Computed values

At the PET-OMAD-S (machine-learned potential) level, Ga7AlSb8 (P3m1) shows a formation energy of -0.12 eV per atom.
At the DFT (PBEsol) level, antiperovskite Sc3SnC shows a lattice constant a of 4.480 Å, a density of 4.906 g/cm³ and a mean distance to the nearest neighbour of 2.425 Å. In the lab, it shows a = 4.516 Å (cubic antiperovskite).
At the DFT (PBE) level, L21 TiCo2Mn (remark: doubtful) shows a spin polarisation near the Fermi level of 61.42 %.
At the PBE+D3(BJ)-ATM level, ordered In0.25Sc0.75N (P-6m2, hexagonal) (applied [11-20]–[0001] shear of +2.25%) shows a hole mass (harmonic mean over directions) of 0.299 m_e, an energy relative to the unstrained cell of 2.386 meV/atom and a shear stress of 2.487 GPa.
According to rev-vdW-DF2, Ge8S3Se4Te (Pm) (+3% shear strain between [001] and [010]) has a calculated smallest direct gap of 0.709 eV.
According to MACE-MPA-0 (machine-learned potential), Cd2SrIrO6 (Fm-3m, cubic) has a volume of 15.5 Å³ per atom.
At the r2SCAN meta-GGA level, Li2VNbO6 (Fm-3m) shows a density of 3.810 g/cm³, a mean distance to the nearest neighbour of 2.031 Å, a lattice constant a of 7.620 Å and a mean distance from the V site to its 6 nearest neighbours of 1.851 Å.
According to HSE06@PBE, hafnium germanate (Cmmm, orthorhombic) (-3% isotropic strain within the (001) plane) has a calculated band gap of 3.69 eV.
According to r2SCAN+rVV10, orthorhombic lanthanum tantalate (remark: doubtful) has an electron effective mass of 1.18 electron masses.
According to PBE+D3(BJ), CdHgPBr (Pmm2, orthorhombic) ([010] axis strained uniaxially by +1%) has a calculated smallest direct gap of 1.105 eV.
At the DFT (PBEsol) level, Ti3VC2N2 (R3m, rhombohedral) (-4.5% isotropic strain within the (0001) plane) shows a strain normal to the (0001) plane of 3.093 %.
According to Stillinger-Weber (force field), ordered Cd0.6Hg0.2Zn0.2Se (Cm, monoclinic) (remark: without LO-TO splitting) has a highest zone-center phonon of 307 cm⁻¹.